DFT results

low-density a-InGaZnO₄ model with ρ = 5.53 g·cm⁻³, O atom (bonded to 1 Ga and 2 Zn; 2.93 Å from the defect) at an O vacancy holding one H (charge +1; as H on metal; the missing O was bonded to 2 In and 1 Ga; nearest metals Ga at 2.0 Å, In at 2.1 Å, In at 2.7 Å, Ga at 3.0 Å and Zn at 3.3 Å); r2SCAN meta-GGA (remark: not checked against measurements; a learned potential made the glass; without the cell's charged background, about 0.2 eV higher per unit of positive charge; with the core hole its sign may differ); initial-state O 1s binding-energy shift (relative to its element's mean in the defect-free film) 0.08 eV; initial-state O 1s binding-energy shift (relative to the same atom without the defect) 0.20 eV
AlMe2(OiPr) adsorbed on α-quartz SiO2(0001) with 9.7 geminal silanols per nm², molecularly adsorbed at 0.70 per nm²; r²SCAN+rVV10; net Bader charge on the adsorbate 0.09 e; vacuum level shift on adsorption 0.00 eV